First-principles data

transition-state theory on rev-vdW-DF2//r²SCAN+rVV10 gives the etch step Br2(g) → Br (on a further Ge) + Br (on a further Ge), with the surface's Ge-Ge and Ge-Ge parted, and Ge-H formed (the first reaction of Br2 near the Ge-Ge back bond of (*Ge)GeBr3) on Ge(111) with a single hydrogen atom chemisorbed on each first-layer germanium atom (simulation cell of 1.25 nm²) (remark: r2SCAN+rVV10 missed its lab check on barriers; a lower path may exist; another bond may react more easily) a log10(r/s⁻¹) for barrier crossing per vacant site from the gas at 1 Torr and 25 °C of -1.0, a log10(r/s⁻¹) for barrier crossing per vacant site from the gas at 1 Torr and 250 °C of 0.2, a log10(r/s⁻¹) for barrier crossing per vacant site from the gas at 1 Torr and 600 °C of 0.9, a log10 of the rate constant in s⁻¹ for reaction from the adsorbed state at 25 °C of 2.0, a log10 of the rate constant in s⁻¹ for reaction from the adsorbed state at 250 °C of 6.3 and a log10 of the rate constant in s⁻¹ for reaction from the adsorbed state at 600 °C of 8.6.

transition-state theory on RPBE//r²SCAN+rVV10 predicts that the reaction O-H* + VOCl3 → O-VCl3(OH)* (addition across a double bond) on alpha-cristobalite SiO2 (101) surface, single silanol coverage 4.9 /nm² (A = 1.63 nm² per surface cell) (remark: not checked against measurements; a lower path may exist) has a log10(rate/s⁻¹) per free site from the gas at 1 Torr, 100 °C of -21.1, a log10(rate/s⁻¹) per free site from the gas at 1 Torr, 200 °C of -16.7, a log10(rate/s⁻¹) per free site from the gas at 1 Torr, 300 °C of -13.8 and a log10(rate/s⁻¹) per free site from the gas at 1 Torr, 400 °C of -11.7.

transition-state theory on r²SCAN+rVV10 gives the etch step (*Si)2(*SiF)Si• + SF4(g) → (*Si)2(*SiF)SiF + SF3(g) (the dangling bond taking F from SF4) on Si(100)-(2×1), with one F on each dimer atom (1.18 nm² cell) (remark: this method missed its lab check on barriers; semilocal DFT tends to lower or remove radicals' barriers) a log10(r/s⁻¹) for barrier crossing per vacant site from the gas at 1 Torr and 25 °C of 3.4, a log10(r/s⁻¹) for barrier crossing per vacant site from the gas at 1 Torr and 250 °C of 2.9, a log10(r/s⁻¹) for barrier crossing per vacant site from the gas at 1 Torr and 600 °C of 2.9, a log10 of the rate constant in s⁻¹ for reaction from the adsorbed state at 25 °C of 7.6, a log10 of the rate constant in s⁻¹ for reaction from the adsorbed state at 250 °C of 10.2 and a log10 of the rate constant in s⁻¹ for reaction from the adsorbed state at 600 °C of 11.5.

transition-state theory on ωB97M-V//r²SCAN+rVV10 gives the ligand transfer F* + SiCl3(CH3) → Cl* + SiFCl2(CH3), which hands Cl to a top Si atom (originally bonded to 3 N and 1 F) on β-Si3N4(0001) slab whose surface carries 6.0 F atoms and 6.0 NH species per nm² (surface area of 1.50 nm² per cell) (remark: r2SCAN+rVV10 missed its lab check on barriers) a log10(rate/s⁻¹) per free site, from the gas at 1 Torr and 150 °C of -22.7, a log10(rate/s⁻¹) per free site, from the gas at 1 Torr and 250 °C of -18.3, a log10(rate/s⁻¹) per free site, from the gas at 1 Torr and 350 °C of -15.3, a log10 of the rate constant (s⁻¹) from the adsorbed state at 150 °C of -16.0, a log10 of the rate constant (s⁻¹) from the adsorbed state at 250 °C of -10.8 and a log10 of the rate constant (s⁻¹) from the adsorbed state at 350 °C of -7.2.

transition-state theory on RPBE//r²SCAN+rVV10 predicts that the reaction O-H* + InMe3 → O-InMe2* + CH4 (first ligand exchange) on Si0.5Ge0.5(100), with OH on each dimer's Si and H on its Ge, on alternate sides of the row (1.22 nm² cell) (remark: r2SCAN+rVV10 missed its lab check on barriers; one random arrangement of the alloy) has a log10(rate/s⁻¹) per free site from the gas at 1 Torr, 100 °C of -10.7, a log10(rate/s⁻¹) per free site from the gas at 1 Torr, 200 °C of -8.6, a log10(rate/s⁻¹) per free site from the gas at 1 Torr, 300 °C of -7.2 and a log10(rate/s⁻¹) per free site from the gas at 1 Torr, 400 °C of -6.3.